First-principles data

Within PBEsol, orthorhombic Sr2Ta2O7 in Cmcm (at a pressure of 10 GPa) is found to have a lowest zone-centre optic mode frequency (negative when imaginary) of -89.42 cm⁻¹, an orientationally averaged electronic relative permittivity εr,∞ of 4.604 and a long-wavelength refractive index n∞ averaged over polarisation directions of 2.146.

Within MACE-MPA-0 (machine-learned potential), orthorhombic Mg3RhGa2 in Immm (under uniaxial strain of +2% in the [100] direction) (remark: doubtful: it relaxed to a cell whose proportions differ from the given one's by over 8%) is found to have a lowest zone-centre optic mode frequency (negative when imaginary) of 68.70 cm⁻¹.